DFT results

## Fe2CoPt2Ni3 (space group P4mm), neutral Va_Fe defect (next to 8 Ni and 4 Pt), 32-atom supercell, referenced to the pure elements
PBEsol results
formation energy: 1.8 eV

## CuGe2As3(010) (space group Cc), 11.9 Å thin film
r2SCAN results
mean distance to the nearest neighbour: 2.361 Å
distance between the film's outermost nuclei: 10.21 Å
shortest distance between two atoms: 2.317 Å

## ordered Hf0.6Ti0.4S2, ultrathin sheet
r2SCAN results
ionization energy: 6.5 eV

## Ca2Cu3AlGe4 (space group P-4m2)
r2SCAN results
lattice constant a: 4.051 Å
lattice constant c: 10.77 Å